{"formula": "NH2/NH-terminated amorphous Si3N4 (4.3 NH2/nm², 4.3 NH/nm²)", "case": "(benzene)(1,3-cyclohexadiene)ruthenium adsorbed on a full inhibitor layer of acetic acid (bound by AcOH + NH2* → C2H3O2* + NH3; 4.3 per nm²), less one molecule per cell,, cell footprint 1.16 nm²", "xc": "transition-state theory on optB88-vdW//r²SCAN+rVV10", "remark": "not checked against measurements; one patch of a glass that a learned potential made; the slab has a lower form; with estimated vibrations", "Arrhenius activation energy of molecular desorption at 250 °C [eV]": 0.92, "log10(k_des/s⁻¹) for molecular desorption at 150 °C": 6.9, "log10(k_des/s⁻¹) for molecular desorption at 250 °C": 9.0, "log10(k_des/s⁻¹) for molecular desorption at 350 °C": 10.4}
{"formula": "otherwise clean pseudomorphic Si0.25Ge0.75(001)-2×1 on Si (−3.0% in-plane strain)", "case": "reaction H* + H* → H2(g) (recombinative desorption) at the two atoms of one dimer (Si-H and Si-H), cell cross-section 2.36 nm² parallel to the surface", "xc": "r²SCAN+rVV10", "remark": "not checked against measurements; one random arrangement of the alloy", "reaction energy ΔE_r to the isolated products [eV]": 2.00, "reaction energy ΔE before by-product desorption, products adsorbed [eV]": 1.94, "desorption energy E_des (gaseous product) [eV]": 0.06}
{"formula": "H2 as a molecular interstitial in an amorphous oxide with cation composition In:Zn = 1:2", "case": "mean of sites neighboring voids, ε_F at the CBM, chemical potential set by H2 gas", "xc": "HSE", "remark": "a learned potential made the glass; not checked against measurements", "energy to form the defect with net charge 0 and H2 intact [eV]": 0.38}
{"formula": "the gas-phase dissociation GeH3(NiPr2) → GeH2(NiPr2) + H", "xc": "ωB97M-V//ωB97X-D3(BJ)", "remark": "not checked against measurements", "bond dissociation energy at 0 K [eV]": 3.31}
{"formula": "reaction InHBr⁺(g) → InH(g) + Br⁺(g)", "xc": "ωB97M-V//ωB97X-D3(BJ)", "remark": "not checked against measurements", "dissociation energy (T = 0 K) [eV]": 6.62}
{"formula": "gas-phase dissociative electron attachment e⁻ + BCl2(NHMe) → BCl(NHMe)⁻ + Cl", "xc": "PBE0-D3(BJ)//ωB97X-D3(BJ)", "remark": "not checked against measurements", "0 K thermochemical limit for the reaction [eV]": 4.59}
{"formula": "Rh4Pb5", "sg": "Fmmm", "case": "r2SCAN structure, axes a < b < c", "xc": "r²SCAN + Boltzmann transport with a constant mean free path", "remark": "not checked against measurements", "transverse orbital magnetoresistance Δρ/ρ at Bλ = 100 T nm (averaged over three axes) [%]": 4.9, "transverse orbital magnetoresistance Δρ/ρ at Bλ = 1000 T nm (averaged over three axes) [%]": 86, "orbital LMR at B × MFP = 100 T nm (mean of three axes) [%]": 2.5, "orbital LMR at B × MFP = 1000 T nm (mean of three axes) [%]": 28}
{"formula": "methylated a-SiO2 (SiOCH model) with 2.8 Si-CH3 and 1.4 OH per nm²", "case": "(benzene)(1,3-cyclohexadiene)ruthenium adsorbed, cell footprint 1.45 nm²", "xc": "transition-state theory on ωB97M-V//r²SCAN+rVV10", "remark": "not checked against measurements; one patch of a glass that a learned potential made; the slab may have a lower form", "Arrhenius activation energy of molecular desorption at 250 °C [eV]": 0.79, "log10(k_des/s⁻¹) for molecular desorption at 150 °C": 8.7, "log10(k_des/s⁻¹) for molecular desorption at 250 °C": 10.5, "log10(k_des/s⁻¹) for molecular desorption at 350 °C": 11.7, "log10(k_des/s⁻¹) for molecular desorption at 450 °C": 12.5}
{"formula": "intergranular C in hcp Ru (Σ7 (0001) twist boundary)", "case": "interstitial solute, N/A = 2.26 nm⁻²", "xc": "r²SCAN", "remark": "the solute changed the boundary's structure", "smallest distance between an carbon atom and any ruthenium atom [Å]": 2.05, "Bader charge of the C solute [e]": -0.87, "GB expansion along the plane normal, referenced to the clean GB [Å]": 0.11}
{"formula": "parallel bilayer of BN midway between Ab Bc and Ab Ca stacking", "case": "2 GPa out-of-plane compression, bottom-to-top site notation, anions capitalized", "xc": "DFT-LDA", "remark": "not checked against measurements", "energy (enthalpy) relative to Ab Bc stacking [meV per unit cell]": 7.58, "interlayer spacing d (between the facing atomic planes) [Å]": 3.106}
{"formula": "an isolated pair of neutral Ne and Ir atoms", "case": "lowest electronic state found, relative to the separate atoms", "xc": "scalar-relativistic ωB97M-V", "remark": "not checked against measurements; lacks spin-orbit coupling, which matters here", "interaction energy at a separation of 2.6 Å [eV]": 0.229, "interaction energy at a separation of 2.8 Å [eV]": 0.118}
{"formula": "sapphire (aluminum oxide)", "case": "Gd incorporated on the Al sublattice (Gd_{Al})", "xc": "r²SCAN", "number of unpaired electrons outside 4f shells in charge state +1": 1, "number of unpaired electrons outside 4f shells in charge state 0": 0.0}
{"formula": "amorphous In-Zn oxide (In:Zn = 1:3)", "case": "O atom (neighbours Zn at 1.88 Å (which has 3 O), Zn at 2.05 Å (4 O), Zn at 2.06 Å (4 O), In at 2.19 Å (6 O); 3.36 Å from the defect) at an O vacancy holding one H (charge +1; as H on metal; the missing O was bonded to 1 In and 3 Zn; nearest metals Zn at 1.9 Å, Zn at 1.9 Å, Zn at 2.5 Å, In at 2.7 Å and In at 3.3 Å)", "xc": "r²SCAN", "remark": "such values missed their lab check; a learned potential made the glass; the structure isn't a minimum in HSE06", "¹⁷O quadrupolar coupling constant C_Q [MHz]": -2.55, "EFG tensor asymmetry": 0.64}
{"formula": "NMe3 adsorbed on amorphous Si2N2O with 1.7 NH2, 3.4 OH and 3.4 NH per nm²", "case": "molecular adsorption, coverage 0.85 nm⁻²", "xc": "ωB97M-V//r²SCAN+rVV10", "remark": "not checked against measurements; one small patch, and a learned potential made the glass; the surface is metastable, as it has a lower form", "E_slab+ads − E_slab − E_ads,free [eV]": -0.57}
{"formula": "bare W(110) slab", "case": "reaction HfCp(NMe2)3 → Hf(C5H5)(NMe2)2* + NMe2* (HfCp(NMe2)3 = (cyclopentadienyl)tris(dimethylamido)hafnium) at a full inhibitor layer of trimethoxy(phenyl)silane (bound by SiPh(OMe)3 → SiC9H13O3* + ½ H2; 1.3 per nm²), cell footprint 1.48 nm²", "xc": "rev-vdW-DF2//r²SCAN+rVV10", "remark": "not checked against measurements; from a constrained structure, not a true saddle", "transition-state energy referenced to the reactants at infinite separation [eV]": 2.59, "activation barrier from the adsorbed state [eV]": 3.63, "change in transition-state energy due to the inhibitor (inhibited − uninhibited, most favorable site on each) [eV]": 4.97}
{"formula": "gas-phase dissociative ionization e⁻ + ZnEt2(OH2) → ZnEt2 + H2O⁺ + 2 e⁻", "xc": "ωB97M-V//ωB97X-D3(BJ)", "remark": "not checked against measurements", "0 K thermochemical limit for the reaction [eV]": 12.71}